Calculated properties

| crystal | space group | theory | calculated E_gap [eV] |
|---|---|---|---|
| Cu6SeS2 | Fd-3m | DFT-HSE06 | 0.31 |
| Ga2Al4O9 | C2/m | DFT-HSE06 | 5.43 |